Calculated properties

Task: estimate the PBEsol result for AgNi2InSb (P3m1) (lattice parameters set to CoNi2InSb values).
Answer: product of resistivity and electron mean free path along the c direction 21.97 10⁻¹⁶ Ω m²

Q: What does PBEsol give for Mg2YPd3 (P4/mmm)?
A: The product of resistivity and electron mean free path along the c direction is 8.901 10⁻¹⁶ Ω m².